Q: What does hybrid DFT (HSE06) give for sulfur at the oxygen position in HZO in Pc (polar orthorhombic phase, Hf and Zr in alternate (001) planes, charge +1, spin 1/2, on the O site with 2 Hf and 1 Zr at a mean 2.11 Å, about C1 symmetry, nucleus: O with 2 Zr at 2.05 to 2.14 Å and 1 Hf at 2.14 Å, 3.02 Å from the atom with the most spin) (remark: this charge is never the stable one)?
A: The principal ¹⁷O hyperfine value (smallest in size) is -3.25 MHz, the principal ¹⁷O hyperfine value (middle in size) is -3.35 MHz, the principal ¹⁷O hyperfine value (largest in size) is -12.4 MHz and the core-polarization part of the isotropic ¹⁷O hyperfine coupling is 2.35 MHz.

Task: estimate the PW6B95-D3(BJ)//ωB97X-D3(BJ) result for the product complex of the gas-phase protolysis Hf(N(CH3)2)4 + H2O2 → Hf(N(CH3)2)3(OOH) + HN(CH3)2 (singlet) (remark: not checked against measurements).
Answer: enthalpy at 298 K relative to the separated reactants -152.6 kJ/mol

Q: What does DFT (r2SCAN) give for lithium at the aluminum position next to silicon at the aluminum position in aluminum nitride (defect charge of -1) (remark: such values missed their lab check, which had only other elements)?
A: The initial-state Al 2p binding-energy shift from the perfect crystal (one atom 4.6 Å from the defect's centre) is -0.83 eV.

Task: estimate the DFT-PBEsol result for titanium disilicide in P6₂22 (C40-type, sheared along [-12-10] on the (0001) plane, remaining stresses relaxed to zero) (remark: not checked against measurements; in r2SCAN an instability sets in before the peak).
Answer: engineering shear strain at the peak stress 28 %

Q: What does DFT (r2SCAN) give for an In atom (with a share of the trapped electrons; neighbours O at 2.08, 2.26, 2.26, 2.35 and 2.49 Å; nearest metal In at 3.02 Å; 2.81 Å from the defect) at interstitial H (charge -1; as a hydroxyl; nearest metals In at 2.6 Å, In at 2.8 Å, In at 2.8 Å, In at 2.8 Å and In at 3.2 Å) in amorphous indium-zinc oxide (2:1 In:Zn) (remark: a learned potential made the glass; it may ionize in a larger cell; metals trap two of the electrons, and in HSE06 such forms are almost never as stable as charge +1; includes a lasting rearrangement of the glass)?
A: The gain of s electrons in the atom's sphere (relative to the same atom without the defect) is 0.04.

Q: What does DFT (r2SCAN) give for an In atom (bonded to 6 O; 2.75 Å from the defect) at interstitial H (charge +1; as a hydroxyl; nearest metals In at 2.5 Å, In at 2.7 Å, Ga at 2.7 Å, In at 2.7 Å and In at 2.9 Å) in amorphous In-Ga oxide (In:Ga = 2:1) (remark: such values missed their lab check, which had only other elements; a learned potential made the glass)?
A: The quadrupole coupling C_Q of ¹¹⁵In is 141 MHz and the field-gradient asymmetry η is 0.54.

Q: What does rev-vdW-DF2 give for the elementary step SiH₂Cl₂* → SiHCl₂* + H* on the Co/Si-terminated CoSi(100) surface precovered by 2.6 acac nm⁻² (1.56 nm² cell, acac: acetylacetonate) (remark: not checked against measurements; it may split as it lands)?
A: The reaction energy (each species adsorbed separately) is -0.68 eV.

Task: estimate the DD-r2SCAN result for nitrogen at the carbon position next to the nitrogen interstitial in 4H-silicon carbide (hexagonal C site, spin moment 1 μB in charge state +1 and 0 μB in charge state 0, metastable in charge state +1) (remark: such values missed their lab check).
Answer: emission width at 0 K (electron capture at charge +1) 0.48 eV

Q: What does rev-vdW-DF2 give for an ordered monolayer of the alkene C8H7F9 (Si-H* + R-CH=CH2 → Si-CH2CH2R*, R = 1H,1H,2H,2H-perfluorohexyl) on H-terminated Si(111) (one H per surface Si atom) (3.13 molecules/nm², 2 per cell) (remark: this kind of calculation missed its lab check; such tilts were far too large)?
A: The mean tilt of the tails from the surface normal is 46.5 degrees.

Task: estimate the HISS result for tin at the gallium position next to a gallium vacancy in gallium arsenide (μ_tot(q = 0) = 2 μB, μ_tot(q = -1) = 1 μB) (remark: this method missed its lab check).
Answer: transition level above valence band (0/-1) 0.47 eV and transition level below conduction band (0/-1) 1.25 eV

Task: estimate the DFT (r2SCAN) result for an O atom (bonded to 1 In and 2 Ga; 3.62 Å from the defect) at interstitial H (charge -1; as H on metal; nearest metals Zn at 1.8 Å, In at 1.9 Å, Ga at 2.9 Å, Zn at 2.9 Å and In at 3.1 Å) in amorphous 1:4:1 indium-gallium-zinc oxide (remark: not checked against measurements; a learned potential made the glass; usually not the lowest form at this charge; without the cell's charged background, about 0.2 eV higher per unit of positive charge; with the core hole its sign may differ).
Answer: initial-state O 1s binding-energy shift (relative to its element's mean in the defect-free film) -0.10 eV and initial-state O 1s binding-energy shift (relative to the same atom without the defect) -0.22 eV

Task: estimate the DFT-PBEsol result for B diffusion along the Rh(111)/N-terminated TiN(111) coincidence interface (16:13 coincidence cell, rotation angle 13.9°, TiN strained by -0.4% and -0.4%) (remark: the same calculation in r2SCAN missed its lab check; an idealized interface).
Answer: segregation energy from its most stable site in bulk Rh (negative if bound) -0.22 eV